compound, symmetry, case, theory, remark, substitution energy [eV]
TiHf₅C₃N₃, "P3m1, trigonal", "substitutional silicon on the carbon site (site 1 of 3), site fraction 1/9", HSE06, -, 3.0
MoW₂Se₂Te₄, "P6̄m2, hexagonal", "substitutional niobium on the molybdenum site, site fraction 1/4", MACE-MPA-0 (machine-learned potential), doubtful: it includes the strain energy of another functional's geometry, -0.7
K3CrO8, I-42m, "Rb substituting for K (12-fold site), 1 in 6", r²SCAN, -, 0.1
Al₄ZnNi, "Fddd, orthorhombic", "substitutional tin on the aluminum site, site fraction 1/16", SevenNet-0 (machine-learned potential), -, 0.4
Al₇N₂As₅, "Cm, monoclinic", "substitutional selenium on the arsenic site (site 3 of 3), site fraction 1/10", HSE06, doubtful: it includes the strain energy of another functional's geometry, -0.2
Al₂Cu₂STe₃, "C2, monoclinic", "substitutional phosphorus on the sulfur site, site fraction 1/4", GGA-PBEsol, -, 1.3
La₈Sb₅Te, "I4̄, tetragonal", "substitutional molybdenum on the antimony site (site 2 of 2), site fraction 1/10", GGA-PBEsol, -, 4.4
SiO₂ (silicon dioxide), "P1̄, triclinic", "substitutional lead on the silicon site (site 2 of 2), site fraction 1/12", GGA-PBEsol, doubtful: two programs disagree under PBEsol, 7.6
Hf₄S₂Se₅Te, "Pm, monoclinic", "substitutional antimony on the selenium site (site 4 of 5), site fraction 1/20", r²SCAN, doubtful: it includes the strain energy of another functional's geometry, 3.0
AuTi₃H₃, "Pm3̄n, cubic", "substitutional tungsten on the titanium site, site fraction 1/12", GGA-PBEsol, -, 1.6
Zn₃Ta, "P4/mmm, tetragonal", "substitutional aluminum on the zinc site (next to 4 Ta and 8 Zn), site fraction 1/24", r2SCAN+SOC, doubtful: it includes the strain energy of another functional's geometry, 0.1
AlGaP₂, "C2, monoclinic", "substitutional mercury on the aluminum site (site 2 of 3), site fraction 1/9", HSE06, doubtful: it includes the strain energy of another functional's geometry, 2.9
CdMg₃S₄, "P4̄3m, cubic", "substitutional thallium on the cadmium site, site fraction 1/8", HSE06, doubtful: it includes the strain energy of another functional's geometry, 1.9
Mo₃TaSe₈, "Pm, monoclinic", "substitutional iron on the molybdenum site (site 3 of 3), site fraction 1/6", HSE06, doubtful: it includes the strain energy of another functional's geometry, 2.5
ZnMg₅, "Pmmm, orthorhombic", "substitutional silver on the zinc site, site fraction 1/12", HSE06, -, -0.4
Ca3Pd8Au, R3m, "Cu substituting for Au, 1 in 4", r²SCAN, -, 0.9
Ba₂LuTaO₆ (barium lutetium tantalate), "Fm3̄m, cubic", "substitutional yttrium on the barium site, site fraction 1/8", HSE06, -, 1.9
Nb4N5, I4/m, "S substituting for N (4-fold site), 1 in 20", r²SCAN, -, 1.8
MoSTe, -, "substitutional rhenium on the molybdenum site (8-fold site) in a sheet, site fraction 1/12", r2SCAN+rVV10, -, 1.5
GaNi₉Sc₂, "P4/mmm, tetragonal", "substitutional iron on the nickel site (site 3 of 4), site fraction 1/36", PET-OMat-S (machine-learned potential), -, 0.7
NiTi₂, "Fd3̄m, cubic", "substitutional hafnium on the titanium site (6-fold site), site fraction 1/16", r²SCAN, -, 0.2
Hf2PdGe2, P4/mbm, "Al substituting for Ge, 1 in 12", HSE06, -, 0.2
Sn₈IrCa₂, "P4/mmm, tetragonal", "substitutional yttrium on the calcium site, site fraction 1/8", mBEEF, doubtful: it includes the strain energy of another functional's geometry, -0.3
Mo₃Ta₂S₅Se₅, "P1, triclinic", "substitutional chromium on the molybdenum site (next to 4 S and 2 Se), site fraction 1/6", r2SCAN+rVV10, -, 1.2